Calculated properties

crystal	symmetry	case	method	result	experiment
Sc5Ag4Cd	#123	-	GGA-PBEsol	lowest optical-branch frequency at the BZ center (negative for an imaginary mode) 51.21 cm⁻¹	-
GaAl3As4	#160	under biaxial strain of -3% in the (0001) plane	GGA-PBEsol	lowest optical-branch frequency at the BZ center (negative for an imaginary mode) 52.66 cm⁻¹; orientationally averaged electronic relative permittivity εr,∞ 10.24; directionally averaged long-wavelength refractive index 3.201	Al0.75Ga0.25As (alloy, F-43m): refractive index = 3.08 (film, at 1310 nm, m-line grating coupling)
C4F6	R-3m	-	PBEsol+D3(BJ)	lowest optical-branch frequency at the BZ center (negative for an imaginary mode) 14.92 cm⁻¹	-
AgGa5	#140	-	HSE	lowest optical-branch frequency at the BZ center (negative for an imaginary mode) 24.99 cm⁻¹	-
ScCu3AlO6	#160	-	MACE-MPA-0 (machine-learned potential)	lowest optical-branch frequency at the BZ center (negative for an imaginary mode) 32.84 cm⁻¹	-
Fe7Si	#139	-	PET-OMat-S (machine-learned potential)	lowest optical-branch frequency at the BZ center (negative for an imaginary mode) 168.6 cm⁻¹	-
nickeline (NiAs)	-	under biaxial strain of -1.5% in the (10-10) plane	DFT-LDA	lowest optical-branch frequency at the BZ center (negative for an imaginary mode) 116.2 cm⁻¹	-
AgAuGa2Se8	#2	-	MACE-MPA-0 (machine-learned potential)	lowest optical-branch frequency at the BZ center (negative for an imaginary mode) 35.51 cm⁻¹	-
Y6CAs2S3	#12	-	MACE-MPA-0 (machine-learned potential)	lowest optical-branch frequency at the BZ center (negative for an imaginary mode) 77.50 cm⁻¹	-
MgZrAg	#129	-	GGA-PBEsol	lowest optical-branch frequency at the BZ center (negative for an imaginary mode) 79.76 cm⁻¹	-
NbZn2Al	#123	-	GGA-PBEsol	lowest optical-branch frequency at the BZ center (negative for an imaginary mode) 156.5 cm⁻¹	-
MgInCl5	Immm	-	SevenNet-l3i5 (machine-learned potential)	lowest optical-branch frequency at the BZ center (negative for an imaginary mode) -106.4 cm⁻¹	-
Co6AgRu2Al6	#69	-	PET-OMat-S (machine-learned potential)	lowest optical-branch frequency at the BZ center (negative for an imaginary mode) 103.7 cm⁻¹	-
Sn2Hg2Se3Te	#160	-	PET-OMat-S (machine-learned potential)	lowest optical-branch frequency at the BZ center (negative for an imaginary mode) 17.51 cm⁻¹	-
Pd4In3Sn2Sb	#156	-	SevenNet-l3i5 (machine-learned potential)	lowest optical-branch frequency at the BZ center (negative for an imaginary mode) 31.44 cm⁻¹	-
Ag2In3Bi	#42	-	GGA-PBEsol	lowest optical-branch frequency at the BZ center (negative for an imaginary mode) 47.16 cm⁻¹	-
ZrNbO4	#119	-	SevenNet-l3i5 (machine-learned potential)	lowest optical-branch frequency at the BZ center (negative for an imaginary mode) 95.44 cm⁻¹	-
CsAcTe2	#194	-	SevenNet-l3i5 (machine-learned potential)	lowest optical-branch frequency at the BZ center (negative for an imaginary mode) 17.41 cm⁻¹	-
WNi7	I4/mmm	-	EAM (force field)	lowest optical-branch frequency at the BZ center (negative for an imaginary mode) 132.9 cm⁻¹	-
alpha-KrF2	-	-	HSE06+D3	lowest optical-branch frequency at the BZ center (negative for an imaginary mode) 118.6 cm⁻¹	-
MgZrAu	P-62m	-	GGA-PBEsol	lowest optical-branch frequency at the BZ center (negative for an imaginary mode) 75.69 cm⁻¹	-
MnPSiO	#26	-	PET-OMat-S (machine-learned potential)	lowest optical-branch frequency at the BZ center (negative for an imaginary mode) -56.46 cm⁻¹	-
Fe6PtPd	Fm-3m	-	GGA-PBEsol	lowest optical-branch frequency at the BZ center (negative for an imaginary mode) 90.26 cm⁻¹	-
CsIO3	#160	-	PET-OMat-S (machine-learned potential)	lowest optical-branch frequency at the BZ center (negative for an imaginary mode) 65.87 cm⁻¹	-